Computed values

According to r²SCAN+rVV10, dicarbonyl(methylcyclopentadienyl)(nitrosyl)molybdenum adsorbed on a full inhibitor layer of acetylacetone (enol) (bound by Hacac → C5H7O2* + ½ H2; 2.7 per nm²) on bare W(110) slab (1.48 nm² periodic slab model) has a shortest distance from the molecule's H to an inhibitor's O of 2.55 Å, a height of the precursor's Mo above the undisturbed layer's top heavy atom of 3.1 Å and a net Bader charge of the adsorbed molecule of -0.01 e.

At the r²SCAN+rVV10 level, (ethylcyclopentadienyl)(pyrrolyl)ruthenium adsorbed on a full inhibitor layer of acetylacetone (enol) (bound by Hacac → C5H7O2* + ½ H2; 2.5 per nm²) on bare Ru(0001) slab (1.57 nm² periodic slab model) shows a shortest distance from the molecule's H to an inhibitor's O of 2.33 Å, a height of the precursor's Ru above the undisturbed layer's top heavy atom of 0.0 Å and a net Bader charge of the adsorbed molecule of 0.00 e.

At the r²SCAN+rVV10 level, tricarbonyl(trimethylenemethane)ruthenium adsorbed on a full inhibitor layer of acetic acid (bound by AcOH + OH* → C2H3O2* + H2O; 6.7 per nm²) on a-HfO2 (6.7 OH/nm²) (1.19 nm² periodic slab model) (remark: one patch of a glass that a learned potential made) shows a shortest distance from the molecule's H to an inhibitor's O of 2.41 Å, a height of the precursor's Ru above the undisturbed layer's top heavy atom of 1.5 Å and a net Bader charge of the adsorbed molecule of -0.01 e.

At the r²SCAN+rVV10 level, dimethylbis(methylcyclopentadienyl)hafnium adsorbed on a full inhibitor layer of acetic acid (bound by AcOH + NH2* → C2H3O2* + NH3; 4.3 per nm²) on amorphous Si3N4 with surface densities of 4.3 NH2 and 4.3 NH per nm² (1.16 nm² periodic slab model) (remark: one patch of a glass that a learned potential made; the slab has a lower form) shows a shortest distance from the molecule's H to an inhibitor's O of 2.40 Å, a height of the precursor's Hf above the undisturbed layer's top heavy atom of 2.1 Å and a net Bader charge of the adsorbed molecule of 0.02 e.

At the r²SCAN+rVV10 level, tricarbonyl(trimethylenemethane)ruthenium adsorbed on a full inhibitor layer of acetic acid (bound by AcOH + OH* → C2H3O2* + H2O; 5.4 per nm²), less one molecule per cell, on amorphous Al2O3 with 7.2 OH per nm² (1.11 nm² cell) (remark: one patch of a glass that a learned potential made; the reference layer relaxed to a lower form; the slab has a lower form) shows a shortest distance from the molecule's H to an inhibitor's O of 2.41 Å, a height of the precursor's Ru above the undisturbed layer's top heavy atom of 0.6 Å and a net Bader charge of the adsorbed molecule of 0.01 e.

According to r²SCAN+rVV10, bis(ethylcyclopentadienyl)ruthenium adsorbed on a full inhibitor layer of trimethoxy(propyl)silane (bound by Si(nPr)(OMe)3 + H* → SiC5H13O2* + CH4O; 2.8 per nm²) on a-SiO2 (4.1 OH/nm²) (1.45 nm² periodic slab model) (remark: one patch of a glass that a learned potential made; the slab has a lower form) has a shortest distance from the molecule's H to an inhibitor's O of 2.31 Å, a height of the precursor's Ru above the undisturbed layer's top heavy atom of 2.7 Å and a net Bader charge of the adsorbed molecule of 0.01 e.